First-principles data

Crystal; System; Theory; Remark; Result
initially bare W(110), then modified (added H: 7.1 per nm²); recoil ejection of WH from the surface, kick along the outward normal to the group WH as a whole with ligands that it shared with its neighbours, which has 10 W-W, 2 W-H and 2 H-W bonds to the surface and whose W lies 1.07 Å below the highest atom, 0.85 nm² cell at 0 K, one trajectory after a recoil of 11.43 eV, the departing fragment being the kicked atoms with any ligands that hung on them, less any that have broken away; r2SCAN molecular dynamics; -; "Δz(t = 16.19 fs) of the outgoing fragment 0.54 Å; Δz(t = 31.59 fs) of the outgoing fragment 1.02 Å; Δz(t = 50.23 fs) of the outgoing fragment 1.53 Å; Δz(t = 71.83 fs) of the outgoing fragment 2.05 Å; Δz(t = 95.65 fs) of the outgoing fragment 2.51 Å; Δz(t = 127.57 fs) of the outgoing fragment 3.01 Å"
H/Si(111) (initially one H atop each surface Si) with 3.5 × 10¹⁴ cm⁻² of added HF; recoil ejection of F from the surface, kick along the outward normal to the F atom, which has 1 F-Si bond to the surface and lies 0.28 Å below the highest atom, 1.15 nm² cell at 0 K, one trajectory after a recoil of 4.66 eV, the departing fragment being the kicked atoms with any ligands that hung on them, less any that have broken away; r2SCAN molecular dynamics; may be off, as the trajectory didn't conserve energy well; Δz(t = 435.51 fs) of the outgoing fragment 3.51 Å
m-HfO2(-111) surface, modified from bare by replacing O with 2 Cl (0.8 nm⁻²); recoil ejection of HfCl2 from the surface, kick along the outward normal to the group HfCl2 as a whole with ligands that it shared with its neighbours, which has 5 Hf-O and 3 Cl-Hf bonds to the surface and whose Hf lies 1.77 Å below the highest atom, 1.31 nm² cell at 0 K, one trajectory after a recoil of 17.1 eV, the departing fragment being the kicked atoms with any ligands that hung on them, less any that have broken away; r2SCAN molecular dynamics; may be off, as the trajectory didn't conserve energy well; "Δz(t = 167.02 fs) of the outgoing fragment 3.50 Å; Δz(t = 238.08 fs) of the outgoing fragment 4.02 Å; Δz(t = 337.06 fs) of the outgoing fragment 4.50 Å; Δz(t = 457.06 fs) of the outgoing fragment 5.01 Å"
m-ZrO2(-111) surface, modified from bare by replacing O with 2 F (3.0 nm⁻²); recoil ejection of Zr from the surface, kick along the outward normal to the Zr atom, which has 4 Zr-O and 3 Zr-F bonds to the surface and lies 1.76 Å below the highest atom, 1.33 nm² cell at 0 K, one trajectory after a recoil of 20.15 eV, the departing fragment being the kicked atoms with any ligands that hung on them, less any that have broken away; r2SCAN molecular dynamics; -; "Δz(t = 118.5 fs) of the outgoing fragment 3.52 Å; Δz(t = 158.9 fs) of the outgoing fragment 4.02 Å; Δz(t = 193.16 fs) of the outgoing fragment 4.52 Å"
initially clean Cu(111) with 6.1 N atoms added per nm²; recoil ejection of CuN from the surface, kick along the outward normal to the group CuN as a whole with ligands that it shared with its neighbours, which has 5 Cu-Cu, 1 Cu-N and 3 N-Cu bonds to the surface and whose Cu is outermost, 0.66 nm² cell at 0 K, one trajectory after a recoil of 8.445 eV, the departing fragment being the kicked atoms with any ligands that hung on them, less any that have broken away; r2SCAN molecular dynamics; -; "Δz(t = 12.96 fs) of the outgoing fragment 0.58 Å; Δz(t = 25.81 fs) of the outgoing fragment 1.07 Å; Δz(t = 40.36 fs) of the outgoing fragment 1.51 Å; Δz(t = 65.44 fs) of the outgoing fragment 2.04 Å; Δz(t = 96.31 fs) of the outgoing fragment 2.51 Å; Δz(t = 135.61 fs) of the outgoing fragment 3.02 Å"
amorphous SiO2 slab bearing 1.4 free OH groups per square nanometer; recoil ejection of Si(OH) from the surface, kick along the outward normal to the group Si(OH) as a whole, which has 3 Si-O bonds to the surface and whose Si lies 1.05 Å below the highest atom, 1.45 nm² cell at 0 K, one trajectory after a recoil of 20.29 eV, the departing fragment being the kicked atoms with any ligands that hung on them, less any that have broken away; r2SCAN molecular dynamics; a learned potential made the glass; "Δz(t = 5.77 fs) of the outgoing fragment 0.53 Å; Δz(t = 11.57 fs) of the outgoing fragment 1.01 Å; Δz(t = 18.46 fs) of the outgoing fragment 1.51 Å; Δz(t = 27.92 fs) of the outgoing fragment 2.05 Å; Δz(t = 39.55 fs) of the outgoing fragment 2.51 Å; Δz(t = 57.46 fs) of the outgoing fragment 3.00 Å"
rearranged form of amorphous Al2O3 with OH, then modified (added HF: 7.2 per nm²); recoil ejection of AlF2 from the surface, kick along the outward normal to the group AlF2 as a whole, which has 1 Al-O and 2 Al-F bonds to the surface and whose Al lies 1.99 Å below the highest atom, 1.11 nm² cell at 0 K, one trajectory after a recoil of 11.28 eV, the departing fragment being the kicked atoms with any ligands that hung on them, less any that have broken away; r2SCAN molecular dynamics; "may be off, as the trajectory didn't conserve energy well; a learned potential made the glass"; "Δz(t = 10.3 fs) of the outgoing fragment 0.58 Å; Δz(t = 19.3 fs) of the outgoing fragment 1.03 Å; Δz(t = 31.3 fs) of the outgoing fragment 1.53 Å; Δz(t = 46.3 fs) of the outgoing fragment 2.04 Å; Δz(t = 62.8 fs) of the outgoing fragment 2.50 Å; Δz(t = 82.3 fs) of the outgoing fragment 3.01 Å"